Simulation summary

Q: What does HISS give for ZrAuAg2 in #139?
A: The calculated E_gap is 0.0 eV.

Q: What does optB88-vdW give for CaCd4Se4Te in #8?
A: The calculated E_gap is 0.0 eV.

Experimentally, unstrained CdS (P63mc) has a band gap of 2.4 eV (295 K).
Q: What does evGW@r2SCAN give for rock-salt cadmium(II) sulfide (+2% biaxial strain parallel to (001))?
A: The calculated E_gap is 1.1 eV.

Q: What does HSE06 give for ordered In0.4Al0.6As0.4Sb0.6 in #160?
A: The calculated E_gap is 0.3 eV.

Task: estimate the DSH result for In2PbI4 in #12.
Answer: calculated E_gap 2.6 eV

Q: What does HISS give for SnGe2C5 in R3m?
A: The calculated E_gap is 0.0 eV.

Task: estimate the r²SCAN result for ordered In1.5Al0.5PN in #35.
Answer: calculated E_gap 0.0 eV

Q: What does B3LYP+SOC give for Ba2YLuO5 in #1?
A: The calculated E_gap is 4.3 eV.